DFT results

* Cl substituting for Al at the Σ3 (112)[1-10] symmetric tilt grain boundary in CsCl-type RuAl, 2.29 solute atoms per nm²: r²SCAN min. Cl-Ru interatomic distance, d_min 2.32 Å, min. Cl-Al interatomic distance, d_min 2.83 Å, Bader partial charge on the Cl solute -0.56 e, expansion normal to the boundary relative to the clean boundary 0.04 Å
* Ru [P63/mmc], interstitial Cl, most stable site, Cl next to 6 Ru: r²SCAN closest Cl-Ru contact 2.13 Å, separation of the chlorine atom from the closest ideal Cl-neighboring ruthenium lattice site 1.83 Å